{"formula": "Pb2CdS3", "sg": "Immm", "case": "+3% biaxial strain in the (001) plane", "xc": "r2SCAN", "energy relative to the unstrained cell [meV/atom]": 14.55, "mean in-plane stress, positive in tension [GPa]": 3.070}
{"formula": "MgInBr2Cl", "sg": "P4/mmm", "case": "+3% uniaxial strain along [110], other dimensions held", "xc": "LDA", "energy relative to the unstrained cell [meV/atom]": 3.624, "uniaxial stress, positive in tension [GPa]": 1.577}